First-principles data

1. LaYCu2O4 (space group P-3m1, trigonal): SevenNet-0 (machine-learned potential) lowest zone-center optical phonon frequency (negative if imaginary) 34.70 cm^-1